Calculated properties

- CeB₂O₄F in Pbca: r2SCAN+U C11 132 GPa, C12 42.1 GPa, C13 34.8 GPa, C22 166 GPa, C23 88.1 GPa, C33 187 GPa
- KCs₂Br₃ in P-3m1: r2SCAN+rVV10 energy above hull (E_hull) 37 meV per atom, atomization energy per atom 3.15 eV/atom, density ρ 3.53 g cm⁻³
- SrCu4Zn9 in I4/mcm: DFT (r2SCAN) imaginary part of the interband dielectric function at 0.5 eV 152, imaginary part of the interband dielectric function at 0.75 eV 87, imaginary part of the interband dielectric function at 1 eV 42, imaginary part of the interband dielectric function at 1.25 eV 25, imaginary part of the interband dielectric function at 1.5 eV 20, imaginary part of the interband dielectric function at 2 eV 16
- PuMgO₄ in P2₁/c: r2SCAN+U mean Bader effective charge QB of Mg 1.78 e, mean Bader effective charge QB of Pu 2.73 e, mean Bader effective charge QB of O -1.13 e